the reaction W((CH3)3CN)2(N(CH3)2)* → W((CH3)3CN)(N(CH3)2)* + (CH3)3CN* on W(110)
functional: RPBE//rev-vdW-DF2
reaction barrier measured from the adsorbed reactant: 1.58 eV

elementary step Al(CH3)2F* + * → Al(CH3)2* + F* on Mo(321)
functional: RPBE//rev-vdW-DF2
reaction barrier measured from the adsorbed reactant: 0.02 eV
ETS relative to the gas-phase reactant: -1.28 eV

cleavage of fluorine from surface-bound AlH(CH3)2F, with AlH(CH3)2 and F both staying adsorbed, on RuAl(100) terminated by aluminum
functional: r2SCAN+rVV10//rev-vdW-DF2
remark: the same calculation in rev-vdW-DF2 missed its lab check
reaction barrier measured from the adsorbed reactant: 0.66 eV

surface dissociation step AlCl3* + * → AlCl2* + Cl* on Al/Rh-terminated RhAl(110)
functional: r2SCAN+rVV10//rev-vdW-DF2
remark: the same calculation in rev-vdW-DF2 missed its lab check; it probably has a faster way to split; the top lies below the separated reactants or products
reaction barrier measured from the adsorbed reactant: -0.07 eV
ETS relative to the gas-phase reactant: -2.21 eV

elementary step CH3CH2C* + * → CH3CHC* + H* on Ru(10-15)
functional: optB88-vdW//rev-vdW-DF2
remark: the same calculation in rev-vdW-DF2 missed its lab check
reaction barrier measured from the adsorbed reactant: 0.40 eV

the reaction IrF6* → IrF5* + F* on Ir(111)
functional: r2SCAN+rVV10//rev-vdW-DF2
remark: the same calculation in rev-vdW-DF2 missed its lab check
reaction barrier measured from the adsorbed reactant: 0.16 eV
ETS relative to the gas-phase reactant: -2.75 eV

the reaction Ni(dmap)* → Ni(CH3N(CH3)CHCH(CH3)O)* + H* on Ni/Si-terminated NiSi(111), dmap: 1-dimethylamino-2-propoxide
functional: RPBE//rev-vdW-DF2
reaction barrier measured from the adsorbed reactant: 1.72 eV

elementary step CH3CH2CHCH2* + * → CH3CHCHCH2* + H* on Rh(211)
functional: rev-vdW-DF2
remark: this method missed its lab check
reaction barrier measured from the adsorbed reactant: 0.12 eV
ETS relative to the gas-phase reactant: -1.66 eV

CH3C(C)CH* → CH3CC* + CH* on Si-terminated TaSi2(10-12)
functional: rev-vdW-DF2
remark: this method missed its lab check
reaction barrier measured from the adsorbed reactant: 1.61 eV

the reaction SiHBr* → SiH* + Br* on Si-terminated NbSi2(10-12)
functional: RPBE//rev-vdW-DF2
remark: an earlier saddle may be higher
reaction barrier measured from the adsorbed reactant: 0.55 eV

elementary step *SiI2OC(CH3)(CHC(CH3)(O)) → *acac + *SiI2 over IrSi(011) (Si-terminated, cell with b < a < c), acac: acetylacetonate
functional: rev-vdW-DF2
remark: this method missed its lab check
reaction barrier measured from the adsorbed reactant: 1.16 eV

dissociation of adsorbed CH3CH(CH3)N into CH3C(CH3)N* and H* on Al-terminated θ-CuAl2(001)
functional: RPBE//rev-vdW-DF2
reaction barrier measured from the adsorbed reactant: 1.08 eV

the reaction CH4* → CH3* + H* on N-terminated ε-TaN(10-11)
functional: rev-vdW-DF2
remark: this method missed its lab check
reaction barrier measured from the adsorbed reactant: 0.32 eV
ETS relative to the gas-phase reactant: -0.11 eV

elementary step CH3CH(CH)NC(CH3)N* + * → CH3CH(C)NC(CH3)N* + H* on Co(0001)
functional: r2SCAN+rVV10//rev-vdW-DF2
remark: the same calculation in rev-vdW-DF2 missed its lab check
reaction barrier measured from the adsorbed reactant: 0.80 eV

splitting of surface-bound (CH3)3CNH2 into surface-bound CH3C(CH2)(CH3)NH2 and one hydrogen adatom on the (001) face of beta-Mo2N terminated by molybdenum and nitrogen
functional: optB88-vdW//rev-vdW-DF2
remark: the same calculation in rev-vdW-DF2 missed its lab check
reaction barrier measured from the adsorbed reactant: 0.73 eV
ETS relative to the gas-phase reactant: -0.94 eV

Al(N(CH3)2)2F* → Al(N(CH3)2)F* + N(CH3)2* on the Al/Co-terminated CoAl(110) surface
functional: optB88-vdW//rev-vdW-DF2
remark: the same calculation in rev-vdW-DF2 missed its lab check; the barrier may be far too high, as the path may not begin at the reactant's lowest pose
reaction barrier measured from the adsorbed reactant: 0.68 eV
ETS relative to the gas-phase reactant: -2.04 eV

reaction acac* → CH3CCHC(CH3)O* + O* on Si-terminated CoSi2(111), acac: acetylacetonate
functional: r2SCAN+rVV10//rev-vdW-DF2
remark: the same calculation in rev-vdW-DF2 missed its lab check
reaction barrier measured from the adsorbed reactant: 0.36 eV

P2* ⟶ 2 P* on Al3Ti(110) with Al termination
functional: r2SCAN+rVV10//rev-vdW-DF2
remark: the same calculation in rev-vdW-DF2 missed its lab check
reaction barrier measured from the adsorbed reactant: 0.45 eV

SiH3CH3* decomposition to SiH2CH3* + H* on the Si termination of C49-TiSi2(021) in the a < c < b cell setting
functional: RPBE//rev-vdW-DF2
remark: DFT didn't follow the whole path; the reactant is unbound in this method, so this means little
reaction barrier measured from the adsorbed reactant: 0.19 eV

the reaction CHC(O)CH2O* → CH2C(CH)O* + O* on Cu(111)
functional: RPBE//rev-vdW-DF2
reaction barrier measured from the adsorbed reactant: 1.09 eV

reaction CN* → C* + N* on Si-terminated tetragonal MoSi2(112)
functional: rev-vdW-DF2
remark: this method missed its lab check; the surface itself rearranges; a much lower path may exist
reaction barrier measured from the adsorbed reactant: 1.86 eV

cleavage of hydrogen from surface-bound CH3CCH2, with CH2CCH2 and H both staying adsorbed, on NiSi2(111) terminated by silicon
functional: rev-vdW-DF2
remark: this method missed its lab check
reaction barrier measured from the adsorbed reactant: 0.97 eV

the reaction CH3CH* → CH3* + CH* on Pt(111)
functional: r2SCAN+rVV10//rev-vdW-DF2
remark: the same calculation in rev-vdW-DF2 missed its lab check
reaction barrier measured from the adsorbed reactant: 1.13 eV

the reaction SiH3* → SiH2* + H* on Si-terminated ZrSi2(021) (axes c < a < b)
functional: r2SCAN+rVV10//rev-vdW-DF2
remark: the same calculation in rev-vdW-DF2 missed its lab check
reaction barrier measured from the adsorbed reactant: 0.50 eV

the reaction CH2C(C)CHCHC* → CHCHC* + CH2CC* on Sc/Si-terminated ScSi(010) (axes c < a < b)
functional: RPBE//rev-vdW-DF2
reaction barrier measured from the adsorbed reactant: 1.41 eV

reaction Ti(N(CH3)2)Cp(NH)* → TiCp(NH)* + N(CH3)2* on N/Ti-terminated TiN(100)
functional: r2SCAN+rVV10//rev-vdW-DF2
remark: the same calculation in rev-vdW-DF2 missed its lab check
reaction barrier measured from the adsorbed reactant: 1.87 eV

surface dissociation step AlHF2* + * → AlF2* + H* on Al/Ir-terminated IrAl(110)
functional: rev-vdW-DF2
remark: this method missed its lab check; a bond is so stretched that an adsorbate may be little more than its pieces
reaction barrier measured from the adsorbed reactant: 0.19 eV

cleavage of one Al–F bond in adsorbed Al(N(CH3)2)F2 to give adsorbed Al(N(CH3)2)F and F on Al-terminated Al3Ta(110)
functional: optB88-vdW//rev-vdW-DF2
remark: the same calculation in rev-vdW-DF2 missed its lab check; the top lies below the separated reactants or products
reaction barrier measured from the adsorbed reactant: 0.72 eV
ETS relative to the gas-phase reactant: -2.05 eV

the reaction N2* → 2 N* on Co/Si-terminated CoSi(100)
functional: optB88-vdW//rev-vdW-DF2
remark: the same calculation in rev-vdW-DF2 missed its lab check
reaction barrier measured from the adsorbed reactant: 2.60 eV
ETS relative to the gas-phase reactant: 1.62 eV

reaction CH2NC* → CH2* + CN* on Ni-terminated δ-Ni2Si(100) (axes b < a < c)
functional: r2SCAN+rVV10//rev-vdW-DF2
remark: the same calculation in rev-vdW-DF2 missed its lab check
reaction barrier measured from the adsorbed reactant: 0.68 eV